First-principles data

Calculations on metal–ligand bond scission in the adsorbed Ir(acac)3 precursor giving surface-bound Ir(acac)2 and acac species on Ir(211) (acac: acetylacetonate) with rev-vdW-DF2 (remark: DFT didn't follow the whole path) yield a Ir-O distance in the transition state (breaking bond) of 2.03 Å, a magnitude of the transition state's imaginary frequency (rigid slab) of 93 cm-1, a net Bader charge on the adsorbate in the transition state of -0.06 e and a zero-point correction to the forward barrier of -0.08 eV.